Simulation summary

rhombohedral LaAlO3 (R-3c); r²SCAN (remark: without LO-TO splitting); ω_max(Γ) 767 1/cm
Li4TeI2 (R-3m, No. 166); r2SCAN+rVV10 (remark: without LO-TO splitting); ω_max(Γ) 353 1/cm